PdNbTa (P4/nmm) by r2SCAN meta-GGA -> formation energy -0.3 eV per atom